AlB2-type UB2 / HSE06 / density of states N(E) averaged over approximately EF ± 0.2 eV 0.472 states/eV per atom / average vF 4.279 10⁵ m/s
Ir5W4Ta (space group P4/mmm, #123) / r2SCAN / volume per atom 15 Å3/atom
Ba2F5 (space group Ibam, #72), point defect Cl_F (site 2 of 3), dopant: Cl, 5% / r2SCAN / density of states N(E) averaged over approximately EF ± 0.4 eV 0.558 states/eV per atom
Tl2MgSiSe4 (space group I-42m, #121), point defect P_Se, sublattice concentration 1/16 / r2SCAN / computed widest gap in the density of states around EF 0.874 eV / computed ε(lowest unoccupied) − ε(highest occupied) 0.000 eV
Ga5PAs2Sb2 (space group Cm) / HISS / computed minimum direct energy gap 1.275 eV
Rh2Ru (space group I4/mmm, #139), (0 0 1) face, d_slab = 5.7 Å / r2SCAN / work function Φ 4.7 eV
Ga2Al3P2Sb3 (space group R3m), neutral Ga vacancy (site 1 of 2), 40-atom cell / GAM (remark: doubtful: the moment doesn't fit the electron count, so bands are partly filled on this k-mesh) / net magnetic moment of the simulation cell (spin only) 0.776 μB / maximum local spin moment 0.200 μB
ordered Cd0.5Hg0.5S0.5Se0.5 (space group Cm, #8), point defect V_Se^0 (next to 1 Cd and 3 Hg), 32 atoms/cell / HISS+SOC / computed widest gap in the density of states around EF 1.748 eV / computed ε(lowest unoccupied) − ε(highest occupied) 1.748 eV
Ni3GeTe2 (space group P63/mmc, #194), atomically thin sheet, 2-layer slab / rMS-RPBEl / density of states N(E) averaged over approximately EF ± 0.2 eV 0.532 states/eV per atom
BaCoSi2, (100) film, about 10 Å thick (on the ordered crystal's own axes), with La for the outermost Ba / HISS / computed band gap 0.0 eV
Mo2WNb3 (space group Cmmm, #65) / HSE06 / density of states N(E) averaged over approximately EF ± 0.2 eV 0.551 states/eV per atom
VHfS4 (space group P-3m1, #164), point defect Lu_Hf, sublattice concentration 1/6 / PBEsol+DMFT / maximum long-time d-shell magnetic moment in the paramagnetic phase 0.981 μB / highest instantaneous on-site magnetic moment of the d electrons 1.950 μB
Ta2MoPd (space group P4/mmm), Fe substituting for Mo, 1 in 8 / r2SCAN+rVV10 / density of states N(E) averaged over approximately EF ± 0.4 eV 0.784 states/eV per atom / degree of spin polarisation around EF 1.05 % / net magnetic moment of the simulation cell (spin only) 1.857 μB / maximum local spin moment 2.253 μB
Rh4Ir, thin film exposing the (110) face, roughly 8 Å in thickness, a {210} face of the cubic parent, outermost rhodium substituted with copper / PBEsol / work function Φ 4.8 eV
tetragonal InAgS2, point defect Sc_Ag, sublattice concentration 1/8 / HSE06 (remark: doubtful: the moment doesn't fit the electron count, so bands are partly filled on this k-mesh) / computed widest gap in the density of states around EF 1.240 eV / computed ε(lowest unoccupied) − ε(highest occupied) 0.000 eV / net magnetic moment of the simulation cell (spin only) 1.25 μB / maximum local spin moment 0.248 μB [measured: undoped InAgS2 (chalcopyrite, I-42d): band gap 1.9 eV]
Sc2GaAlN4 (space group C2/m), (010) surface, 7.7 Å film / HISS / electron affinity 2.2 eV